Computed values

Q: What does HSE06+BSE give for the (100) facet of triclinic ordered In₀.₅Al₀.₅Se (#2) (4.9 Å film)?
A: The Eb^exc of the direct-exciton ground state is 0.774 eV.

Task: estimate the HSE06+BSE result for α-calcium fluoride.
Answer: Eb^exc of the direct-exciton ground state 1.397 eV, strong-absorption onset (α = 10 μm⁻¹) 7.917 eV, reflectivity R(λ = 589 nm) 3.983 %, refractive index n (λ = 589 nm) 1.499, refractive index n (λ = 193 nm) 1.679 and imaginary part of the refractive index at 193 nm 0.000
As measured, it has an exciton binding energy of 1 eV (single crystal, from exciton peak to conduction band bottom, spectra accuracy about 0.6 eV, X-ray emission/quantum yield spectra) and a refractive index of 1.43 (mean index).

Q: What does HSE06+BSE give for Sr4Zn3F14 (P-62m)?
A: The Eb^exc of the direct-exciton ground state is 1.706 eV and the refractive index at 589 nm including excitonic effects is 1.563.

Task: estimate the HSE06+BSE result for the (112̄0) facet of hexagonal CuSrAs (#187) (4.2 Å film).
Answer: Eb^exc of the direct-exciton ground state 0.639 eV